Calculated properties

Calculations on TiP on AlGaN2(000-1) with r²SCAN yield an areal energy density of the interface of 0.16 J/m².

With r²SCAN, we obtain for Ag/Ga₂AsSb(110) an areal energy density of the interface of 0.67 J/m².

With r²SCAN, we obtain for Zr2Ni on GaSb(001) an areal energy density of the interface of -0.15 J/m².

With r²SCAN, we obtain for ScGa on Ge(111) an areal energy density of the interface of 0.35 J/m².

With r²SCAN, we obtain for Pt₃Sn/Ge(111) an areal energy density of the interface of -1.47 J/m².

With r²SCAN, we obtain for TiB/InGaP₂(110) an areal energy density of the interface of 1.18 J/m².

With r²SCAN, we obtain for Sc₃CoC₄/β-Ga₂O₃(100) an areal energy density of the interface of -4.18 J/m².

Calculations on ErSb/Si(001) with r²SCAN yield an areal energy density of the interface of 1.03 J/m².